Compound, Space group, Case, Functional, Remark, Result
Cu4Al7NiO16 (copper aluminum nickel oxide), "Cmm2, No. 35", pair in the close arrangement, r²SCAN, doubtful, electronic density of states near the Fermi level (within about 0.4 eV) 0.270 states/eV per atom; spin polarisation in the vicinity of the Fermi level -97.55 %; net spin magnetization integrated over the cell 6 μB; largest local magnetic moment (spin contribution) 0.670 μB
ZrTaV2Ge2 (zirconium tantalum vanadium germanide), "P4mm, No. 99", "Hf substitutional on Zr, 1-in-4 replacement", HSE, -, electronic density of states near the Fermi level (within about 0.4 eV) 0.310 states/eV per atom
Ti2Pt2Pd intermetallic, "P4/mbm, No. 127", "neutral H interstitial, 30-atom supercell", HSE03, -, electronic density of states near the Fermi level (within about 0.4 eV) 0.458 states/eV per atom
Ti2MoGe2Si4, "C222, No. 21", "Sn substitutional on Ge, 1-in-8 replacement", BEEF-vdW, -, electronic density of states near the Fermi level (within about 0.4 eV) 0.343 states/eV per atom
Ge3Sb2Se3Te3, "P1, No. 1", -, GGA-PBEsol, "doubtful: the average over energy may be far from the value at the Fermi level itself, and can even change the other way", electronic density of states near the Fermi level (within about 0.4 eV) 0.228 states/eV per atom
Ba5Ag3 intermetallic, "Fmmm, No. 69", -, HSE12s, -, electronic density of states near the Fermi level (within about 0.4 eV) 0.859 states/eV per atom
BaSr3Pd intermetallic, "I4mm, No. 107", "neutral Ba self-interstitial, 25-atom supercell", HSE, -, electronic density of states near the Fermi level (within about 0.4 eV) 0.716 states/eV per atom
D024 TiPt3, -, "Mo substitutional on Ti (site 1 of 2), 1-in-8 replacement", r²SCAN, -, electronic density of states near the Fermi level (within about 0.4 eV) 0.578 states/eV per atom
Hf3GeCN, "P-3m1, No. 164", -, HSE, -, electronic density of states near the Fermi level (within about 0.4 eV) 0.252 states/eV per atom
HfNi2Si2, I4/mmm, "Cd substituting for Ni, 1 in 10", HSE, -, electronic density of states near the Fermi level (within about 0.4 eV) 0.309 states/eV per atom
ScHf3N4 (scandium hafnium nitride), "Pm-3m, No. 221", "neutral vacant Hf site, 32-atom supercell", GGA-PBEsol, -, electronic density of states near the Fermi level (within about 0.4 eV) 0.227 states/eV per atom
Cu2Sb-type MnAlGe, -, "Pb substitutional on Ge, 1-in-8 replacement", r²SCAN, -, electronic density of states near the Fermi level (within about 0.4 eV) 0.384 states/eV per atom; spin polarisation in the vicinity of the Fermi level 20.54 %; net spin magnetization integrated over the cell 19.48 μB; largest local magnetic moment (spin contribution) 2.849 μB
Ca4Zn3In intermetallic, "Fmmm, No. 69", -, WC, -, electronic density of states near the Fermi level (within about 0.4 eV) 0.586 states/eV per atom
Cs2Ag2CrTe4, C2/m, -, GGA-PBEsol, -, electronic density of states near the Fermi level (within about 0.4 eV) 0.398 states/eV per atom; spin polarisation in the vicinity of the Fermi level 21.54 %; largest local magnetic moment (spin contribution) 3.093 μB
TaSe3 (tantalum selenide), "P21/m, No. 11", "Au substitutional on Ta (site 1 of 2), 1-in-12 replacement", HSE, -, electronic density of states near the Fermi level (within about 0.4 eV) 0.169 states/eV per atom
1T-PtSe2, "P-3m1, No. 164", "Be substitutional on Pt, 1-in-9 replacement", OFR2, -, electronic density of states near the Fermi level (within about 0.4 eV) 0.258 states/eV per atom
Nb8Pd intermetallic, "I4/mmm, No. 139", "neutral vacant Nb site (14-fold site), 27-atom supercell", r²SCAN-L, -, electronic density of states near the Fermi level (within about 0.4 eV) 0.989 states/eV per atom
Y4CNS2, P2/m, -, HSE, -, electronic density of states near the Fermi level (within about 0.4 eV) 0.203 states/eV per atom
Zn4Ga5Al2 intermetallic, "C2/m, No. 12", -, LDA, -, electronic density of states near the Fermi level (within about 0.4 eV) 0.340 states/eV per atom
A15 Nb3Au, -, "Ca substitutional on Au, 1-in-8 replacement", GGA-PBEsol, -, electronic density of states near the Fermi level (within about 0.4 eV) 1.143 states/eV per atom
NbMo2ReS8 (niobium molybdenum rhenium sulfide), "Pmm2, No. 25", "neutral Mo self-interstitial, 24-atom supercell", optB88-vdW, "doubtful: the cells may differ in a second way, such as a distortion that only some of them made, so their differences needn't come from the stated change", electronic density of states near the Fermi level (within about 0.4 eV) 0.348 states/eV per atom
RuPt6Pd intermetallic, "P4/mmm, No. 123", "neutral vacant Pt site (next to 2 Pd, 8 Pt and 2 Ru), 32-atom supercell", r²SCAN-L, -, electronic density of states near the Fermi level (within about 0.4 eV) 1.389 states/eV per atom
NbMo3S4Se4, "P-6m2, No. 187", -, GFN1-xTB (tight binding), doubtful: it relaxed to a cell whose proportions differ from the given one's by over 8%, electronic density of states near the Fermi level (within about 0.4 eV) 0.360 states/eV per atom
Sr2ZrAlO6 (strontium zirconium aluminum oxide), "Fm-3m, No. 225", "neutral vacant Zr site, 40-atom supercell", TASK, -, electronic density of states near the Fermi level (within about 0.4 eV) 0.822 states/eV per atom